First-principles data

Crystal  Symmetry  Case  Method  Remark  Formation energy [eV]
As1 Ba2 Pt8  Cm, monoclinic  neutral vacant platinum site (next to 1 As and 7 Pt), 33-atom simulation cell, with respect to the elemental phases  SG4  doubtful: it includes the strain energy of another functional's geometry  1.95